Calculated properties

| compound | symmetry | case | method | remark | result |
|---|---|---|---|---|---|
| MnBiSe2Br | - | thin (001)-oriented layer, about 13 Å thick, with Sb for the outermost Bi | DFT-PBEsol | - | work function 4.35 eV |
| (100) MgPd5Zn2 surface | I4/mmm, #139 | 10.2 Å film | r2SCAN+D3(BJ)+SOC | - | work function 4.49 eV |
| Ti5P3 | P63/mcm | Ta substituting for Ti (5-fold site), 1 in 20 | DFT-PBEsol | - | density of states within about 0.4 eV of the Fermi level 0.840 states/eV per atom |
| Ti3In | - | thin (001)-oriented layer, about 10 Å thick ({10-10} on the underlying hexagonal axes), with Al for the outermost In | DFT-HSE06 | - | work function 4.11 eV |
| Mn6CN2 | P-31m, #162 | - | DFT-PBEsol | - | density of states within about 0.4 eV of the Fermi level 0.901 states/eV per atom; spin polarisation near the Fermi level 15.40 %; largest spin moment on one atom 1.689 μB |
| Pd7InBi2Te2 | I4/mmm, #139 | In_{Te}⁰ defect, 24-atom cell, from the pure elements | DFT-r2SCAN | - | formation energy -0.08 eV |
| Fe5Rh | C2/m, #12 | - | MACE-MPA-0 (machine-learned potential) | - | bulk modulus 188 GPa |
| CuAlSe2 | P42/m | (101) surface, 8.3 Å film | PET-MAD-S 1.6 (machine-learned potential) | - | surface energy 0.38 J/m² |
| CrAlSe3 | Cmc21 | - | vdW-DF-cx | - | magnetic moment 0.60 μB per atom |
| YTa3N6 | P21/m | P substituting for N (site 1 of 6), 2.78% P | DFT-HSE06 | - | calculated widest gap near the Fermi level 1.206 eV; calculated gap between filled and empty levels 1.206 eV |
| Ti5V3Al2N6 | P3m1 | - | HSE12+SOC | - | density of states within about 0.4 eV of the Fermi level 0.284 states/eV per atom |
| TiSn3S5Se3 | P1, #1 | V_{S}⁰ defect (site 5 of 5), 24-atom cell, from the pure elements | rVV10 | - | formation energy 0.96 eV |
| MgMnO2 | P21/m, #11 | - | DFT-r2SCAN | - | calculated widest gap near the Fermi level 2.349 eV; calculated gap between filled and empty levels 2.349 eV |
| WMoRu3Co3 | P-6m2, #187 | Rh_{Ru} defect, 1 in 9 | AM05 | doubtful: it includes the strain energy of another functional's geometry | substitution energy -0.41 eV |
| (010) CaH2F4 surface | Fddd, #70 | 12.6 Å film | DFT-PBEsol | - | electron affinity 1.52 eV |
| NaAgZn2In2S6 | Pm, #6 | - | DFT-PBEsol | - | transverse speed of sound in a polycrystal 2.057 km/s; elastic Debye temperature 242.7 K |
| Ba8Au2AgP | P2/m, #10 | N_{i}⁰ defect, 24-atom cell | DFT-r2SCAN | - | density of states within about 0.4 eV of the Fermi level 0.708 states/eV per atom |
| ScSb5Se6Te3 | Cm, #8 | - | r2SCAN+rVV10 | - | hole mass (harmonic mean over directions) 0.287 m_e |
| CCOC (Ca2CuO2Cl2) | I4/mmm, #139 | - | DFT-PBEsol | - | density of states within about 0.2 eV of the Fermi level 0.123 states/eV per atom |
| InAl4BAs6 | P3m1, #156 | Ti_{In} defect, 1 in 4 | PBE0-1/3 | - | calculated gap between filled and empty levels 0.000 eV |
| copper germanium sulphide (Cu2GeS3) | Imm2, #44 | Na_{Cu} defect, 10% Na | DFT-PBEsol | - | density of states within about 0.4 eV of the Fermi level 0.149 states/eV per atom |
| MgCu4In | F-43m, #216 | Fe_{Cu} defect, 1 in 16 | DFT-PBEsol | - | substitution energy 0.89 eV |
| TaCrGaC | P-3m1, #164 | Se_{C} defect (next to 6 Cr), 1 in 8 | SOGGA | doubtful: it includes the strain energy of another functional's geometry | substitution energy 2.08 eV |
| Ba2BiNbO6 | I4/m | neutral Nb-on-Bi antisite, 40-atom cell | optB86b-vdW | doubtful: the moment doesn't fit the electron count, so bands are partly filled on this k-mesh | net spin moment of the cell 1.778 μB; largest spin moment on one atom 0.815 μB |